With r2SCAN+D3(BJ), we obtain for Sr3CuAg2As3 (R32) a density of states within about 0.4 eV of the Fermi energy of 0.160 states/eV per atom and a ΔE_mix vs. P-6m2 SrCuAs and P-6m2 SrAgAs of -1.742 meV per atom.